formula; system; theory; remark; log10 of the uptake rate on O-covered Ru over that on SiO2 (150 °C); log10 of the uptake rate on O-covered Ru over that on SiO2 (250 °C); log10 of the uptake rate on O-covered Ru over that on SiO2 (350 °C)
Ru(0001) with 0.25 ML O in hcp hollows (2×2) versus amorphous SiO2 with 4.1 OH per nm²; initial uptake of (cyclopentadienyl)tris(dimethylamido)hafnium with no inhibitor, precursor partial pressure 10 Pa; transition-state theory on rev-vdW-DF2//r²SCAN+rVV10 (no better than guessing on published processes); "this method missed its lab check on sticking probabilities; first steps on ideal surfaces, not a film's selectivity; one patch of a glass that a learned potential made; the slab has a lower form; this approach missed its lab check on selectivity; uptake on O-covered Ru may be too high"; 0.0; 0.0; 0.0